We ran DFT (r2SCAN) on NaSr₂AcTe₂Se₂ in P2/m, monoclinic and found that its lowest zone-centre optic mode frequency (negative when imaginary) is 45.43 cm^-1, its mean electronic dielectric constant ε∞ is 5.266 and its n_avg (long-wavelength limit, mean over directions) is 2.295.

When V6Mo in R-3 (+3% biaxial strain in the (0001) plane) is calculated with MACE-MPA-0 (machine-learned potential), the lowest zone-centre optic mode frequency (negative when imaginary) is 154.4 cm^-1.

We ran DFT (r2SCAN) on Ba₂Zn₂SiGe in P6̄m2, hexagonal (at the lattice parameters of Ba₂Zn₂SiSn) and found that its lowest zone-centre optic mode frequency (negative when imaginary) is 59.79 cm^-1.

We ran PET-OMat-S (machine-learned potential) on TaWMoRh in P4mm and found that its lowest zone-centre optic mode frequency (negative when imaginary) is 96.45 cm^-1.

When HfPSe in Immm, orthorhombic is calculated with DFT (PBEsol), the lowest zone-centre optic mode frequency (negative when imaginary) is 96.95 cm^-1.

When Mg2ZrO4 in C2/m is calculated with PET-OMAD-S (machine-learned potential), the lowest zone-centre optic mode frequency (negative when imaginary) is 147.5 cm^-1, the average lattice thermal conductivity at 300 K is 11.92 W/(m·K) and the orientation-averaged phonon thermal conductivity at 300 K for isotopically pure material is 12.06 W/(m·K).

We ran DFT (PBEsol) on BaAg₂Si₂ in I4/mmm, tetragonal ((110)-plane biaxial strain: -1%) and found that its lowest zone-centre optic mode frequency (negative when imaginary) is 70.11 cm^-1.

We ran rVV10 on LuBrI₂ in P2₁/m, monoclinic ((010)-plane biaxial strain: -0.75%) and found that its lowest zone-centre optic mode frequency (negative when imaginary) is 36.22 cm^-1.

When Ti₃Ir₂PdAl₃ in P6̄2m, hexagonal is calculated with hybrid DFT (HSE06), the lowest zone-centre optic mode frequency (negative when imaginary) is 101.5 cm^-1.

When ZrNbMo₂N₄ in Pmm2, orthorhombic is calculated with DFT (PBEsol), the lowest zone-centre optic mode frequency (negative when imaginary) is 174.6 cm^-1, the dimensionless electron–phonon coupling λel-ph is 0.297 and the electron MFP at 300 K is 7.210 nm.

When MnSb₂ in I4/mcm, tetragonal is calculated with DFT (PBEsol), the lowest zone-centre optic mode frequency (negative when imaginary) is 91.41 cm^-1.

When NiCu4 in I4/m (+1.2% biaxial strain in the (001) plane) is calculated with DFT (PBEsol), the lowest zone-centre optic mode frequency (negative when imaginary) is 167.9 cm^-1.

When YAuGa in P63/mmc is calculated with DFT (PBEsol), the lowest zone-centre optic mode frequency (negative when imaginary) is 28.64 cm^-1.

We ran DFT (PBEsol) on CaCu₃Si in I4mm, tetragonal and found that its lowest zone-centre optic mode frequency (negative when imaginary) is 66.02 cm^-1.

We ran HSE12 on ordered Y₂In₀.₅Al₀.₅ in P6̄m2, hexagonal (at the lattice parameters of Sc₄InAl) and found that its lowest zone-centre optic mode frequency (negative when imaginary) is 75.94 cm^-1.

When SrMgC2O6 in R-3 (+2% biaxial strain in the (0001) plane, other dimensions held) is calculated with r2SCAN+D3(BJ), the lowest zone-centre optic mode frequency (negative when imaginary) is 91.77 cm^-1, the mean electronic dielectric constant ε∞ is 2.596, the n_avg (long-wavelength limit, mean over directions) is 1.611 and the extraordinary minus ordinary refractive index is -0.171.

When Na2BaSrSb2 in P-4m2 is calculated with r2SCAN+D3(BJ), the lowest zone-centre optic mode frequency (negative when imaginary) is 54.03 cm^-1, the mean electronic dielectric constant ε∞ is 6.056 and the n_avg (long-wavelength limit, mean over directions) is 2.461.

We ran HISS on Rh₂CoAl₃ in P4/mmm, tetragonal and found that its lowest zone-centre optic mode frequency (negative when imaginary) is 123.7 cm^-1.

When Ti4PAsBiSb in P2/m (-1.5% biaxial strain in the (001) plane) is calculated with DFT (PBEsol), the lowest zone-centre optic mode frequency (negative when imaginary) is 62.50 cm^-1.

When AlBP2 in P-4m2 (-1% biaxial strain in the (001) plane) is calculated with DFT (r2SCAN), the lowest zone-centre optic mode frequency (negative when imaginary) is 201.8 cm^-1, the average lattice thermal conductivity at 300 K is 101.6 W/(m·K), the in-plane (⊥ c) lattice thermal conductivity at 300 K is 107.6 W/(m·K), the κL along the c axis at 300 K is 89.54 W/(m·K) and the orientation-averaged phonon thermal conductivity at 300 K for isotopically pure material is 103.1 W/(m·K).

We ran MACE-MPA-0 (machine-learned potential) on GaAlB₂P₄ in Pm, monoclinic ((100)-plane biaxial strain: -1.6%) and found that its lowest zone-centre optic mode frequency (negative when imaginary) is 63.41 cm^-1.

We ran SevenNet-l3i5 (machine-learned potential) on Mg₂Hg₄Se₅S in Cm, monoclinic ((100)-plane biaxial strain: -0.75%) and found that its lowest zone-centre optic mode frequency (negative when imaginary) is 23.86 cm^-1.

We ran DFT (PBEsol) on HfPb₂ in P4/nmm, tetragonal and found that its lowest zone-centre optic mode frequency (negative when imaginary) is 23.42 cm^-1.

When Cs₂CaI₄ in I4/mmm, tetragonal is calculated with DFT (PBEsol), the lowest zone-centre optic mode frequency (negative when imaginary) is 13.28 cm^-1, the mean electronic dielectric constant ε∞ is 3.250, the n_avg (long-wavelength limit, mean over directions) is 1.803 and the extraordinary minus ordinary refractive index is -0.011.